Calculated properties

formula	symmetry	theory	volume per atom [Å³ per atom]
Cd4Hg2STe5	P3m1	LDA	32